Ti3CuAl2 (P2/m), (001) surface, 13.6 Å film
functional: PBE
workfunction: 4.4 eV

PbNCSCl (P21/m, #11)
functional: rev-vdW-DF2
density: 4.829 g/cm3
average nearest-neighbor distance: 1.934 Å
lattice parameter a: 5.726 Å
length of lattice vector b: 4.200 Å
length of lattice vector c: 8.741 Å
β (conventional cell): 100.3 °

Zn3Cd2S4Te (Imm2)
functional: AM05
remark: doubtful: the pseudopotential, basis or grid may have caused an error
Zn5S4Te–Cd5S4Te mixing energy (I-4m2 endmembers as reference): 6.401 meV/atom

In (Im-3m)
functional: MS2
remark: doubtful
DOS near E_F (about ±0.4 eV): 0.487 states/eV per atom

PtIrGeSi (P21/m, #11)
functional: PBE
lattice parameter a: 5.508 Å
length of lattice vector b: 3.652 Å
length of lattice vector c: 6.247 Å
density: 12.90 g/cm3
average nearest-neighbor distance: 2.443 Å
β (conventional cell): 90.63 °

ordered Si0.5Ge0.5 (Cm, #8)
functional: PBE
calculated largest gap near E_F: 0.527 eV
calculated gap between the highest occupied and lowest unoccupied levels: 0.527 eV
experimental value: Si0.5Ge0.5 (alloy, amorphous): optical gap 1.45 eV (film, hydrogenated a-Si,Ge:H, about 50 at.% Ge, glow discharge, Tauc plot)

RbAuI3 (rubidium gold iodide) (C2/m, #12), (100) surface plane, 11.7-Å-thick slab
functional: PBEsol
ionization potential (IP): 4.9 eV

wurtzite beryllium oxide
functional: HSE06@PBE
calculated direct gap E_g,dir: 9.522 eV
experimental value: band gap 10.63 eV (wurtzite, 77 K, direct)

gallium antimonide(110) surface, 10.8-Å-thick slab
functional: PBEsol
surface energy σ: 0.6 J/m^2

intermetallic CoNi2(100) surface (C2/m, #12), 6.0-Å-thick slab
functional: PET-OMat-S (machine-learned potential)
surface energy σ: 2.2 J/m^2

ordered Hf0.75Zr0.25SSe (P3m1, #156), free-standing 2D crystal, 1L nanosheet
functional: PBE0@PBE
calculated direct gap E_g,dir: 2.211 eV

ordered Ga0.5Al0.5Se0.75S0.25 (P3m1, #156), P dopant on a Se site (P_Se) (site 5 of 6), site fraction 1/18
functional: HSE06
remark: doubtful
total magnetic moment per cell: 0.500 μ_B
largest atomic spin magnetic moment: 0.131 μ_B